Simulation summary

Q: What does DFT (r2SCAN) give for Y<sub>2</sub>Cu<sub>2</sub>Al<sub>3</sub> intermetallic [C2/m, no. 12]?
A: The absorptive part of the interband relative permittivity at 3 eV is 11 and the absorptive part of the interband relative permittivity at 5 eV is 8.1.

Task: estimate the DFT (r2SCAN) result for Sc<sub>3</sub>Mg<sub>2</sub>Ir intermetallic [Cmmm, no. 65].
Answer: absorptive part of the interband relative permittivity at 0.5 eV 66, absorptive part of the interband relative permittivity at 0.75 eV 39, absorptive part of the interband relative permittivity at 1 eV 28, absorptive part of the interband relative permittivity at 1.25 eV 28, absorptive part of the interband relative permittivity at 1.5 eV 27 and absorptive part of the interband relative permittivity at 2 eV 19

Task: estimate the DFT (r2SCAN) result for Y<sub>3</sub>Co<sub>4</sub>B<sub>4</sub>C<sub>3</sub> [I4/mmm, no. 139].
Answer: absorptive part of the interband relative permittivity at 0.5 eV 39, absorptive part of the interband relative permittivity at 0.75 eV 30, absorptive part of the interband relative permittivity at 1 eV 27, absorptive part of the interband relative permittivity at 1.25 eV 28, absorptive part of the interband relative permittivity at 1.5 eV 26 and absorptive part of the interband relative permittivity at 2 eV 20

Task: estimate the DFT (r2SCAN) result for Ba6Zn5Ga [Cmmm].
Answer: absorptive part of the interband relative permittivity at 3 eV 3.5 and absorptive part of the interband relative permittivity at 5 eV 2.9

Q: What does DFT (r2SCAN) give for YMgAl intermetallic [P-62m, no. 189]?
A: The absorptive part of the interband relative permittivity at 3 eV is 11 and the absorptive part of the interband relative permittivity at 5 eV is 6.0.

Task: estimate the DFT (r2SCAN) result for ScTiCu<sub>4</sub>ZnAl [P4/mmm, no. 123].
Answer: absorptive part of the interband relative permittivity at 3 eV 11 and absorptive part of the interband relative permittivity at 5 eV 13

Q: What does DFT (r2SCAN) give for Mg<sub>6</sub>InBi intermetallic [P4/mmm, no. 123]?
A: The absorptive part of the interband relative permittivity at 0.5 eV is 56, the absorptive part of the interband relative permittivity at 0.75 eV is 31, the absorptive part of the interband relative permittivity at 1 eV is 34, the absorptive part of the interband relative permittivity at 1.25 eV is 36, the absorptive part of the interband relative permittivity at 1.5 eV is 34 and the absorptive part of the interband relative permittivity at 2 eV is 31.

Q: What does r2SCAN+rVV10 give for La<sub>3</sub>Pt<sub>2</sub> intermetallic [R-3m, no. 166]?
A: The absorptive part of the interband relative permittivity at 3 eV is 3.3 and the absorptive part of the interband relative permittivity at 5 eV is 5.9.

Task: estimate the DFT (r2SCAN) result for Pd<sub>5</sub>AuH<sub>4</sub> (palladium gold hydride) [C2/m, no. 12].
Answer: absorptive part of the interband relative permittivity at 0.5 eV 36, absorptive part of the interband relative permittivity at 0.75 eV 35, absorptive part of the interband relative permittivity at 1 eV 33, absorptive part of the interband relative permittivity at 1.25 eV 29, absorptive part of the interband relative permittivity at 1.5 eV 22 and absorptive part of the interband relative permittivity at 2 eV 16

Task: estimate the DFT (r2SCAN) result for Ba<sub>3</sub>Pd<sub>4</sub>Sn<sub>2</sub> intermetallic [C2/m, no. 12].
Answer: absorptive part of the interband relative permittivity at 0.5 eV 49, absorptive part of the interband relative permittivity at 0.75 eV 24, absorptive part of the interband relative permittivity at 1 eV 22, absorptive part of the interband relative permittivity at 1.25 eV 21, absorptive part of the interband relative permittivity at 1.5 eV 13 and absorptive part of the interband relative permittivity at 2 eV 12

Q: What does DFT (r2SCAN) give for Ti2PdPt9 [P4/mmm]?
A: The absorptive part of the interband relative permittivity at 3 eV is 21 and the absorptive part of the interband relative permittivity at 5 eV is 5.5.

Q: What does DFT (r2SCAN) give for NiIrZnSn [F-43m]?
A: The absorptive part of the interband relative permittivity at 0.5 eV is 37, the absorptive part of the interband relative permittivity at 0.75 eV is 13, the absorptive part of the interband relative permittivity at 1 eV is 10, the absorptive part of the interband relative permittivity at 1.25 eV is 10, the absorptive part of the interband relative permittivity at 1.5 eV is 11 and the absorptive part of the interband relative permittivity at 2 eV is 12.

Q: What does DFT (r2SCAN) give for Mg<sub>5</sub>Au<sub>4</sub>Al intermetallic [P4/mmm, no. 123]?
A: The absorptive part of the interband relative permittivity at 3 eV is 3.5 and the absorptive part of the interband relative permittivity at 5 eV is 2.4.

Task: estimate the DFT (r2SCAN) result for Sc5CBi2Sb [P4/mmm].
Answer: absorptive part of the interband relative permittivity at 3 eV 12 and absorptive part of the interband relative permittivity at 5 eV 10

Task: estimate the DFT (r2SCAN) result for Sc<sub>4</sub>Ga<sub>3</sub>Sn intermetallic [Pmm2, no. 25].
Answer: absorptive part of the interband relative permittivity at 0.5 eV 45, absorptive part of the interband relative permittivity at 0.75 eV 28, absorptive part of the interband relative permittivity at 1 eV 23, absorptive part of the interband relative permittivity at 1.25 eV 16, absorptive part of the interband relative permittivity at 1.5 eV 18 and absorptive part of the interband relative permittivity at 2 eV 14

Task: estimate the r2SCAN+rVV10 result for LaBi<sub>2</sub>Sb<sub>2</sub> (lanthanum bismuth antimonide) [Cmcm, no. 63].
Answer: absorptive part of the interband relative permittivity at 3 eV 17 and absorptive part of the interband relative permittivity at 5 eV 6.7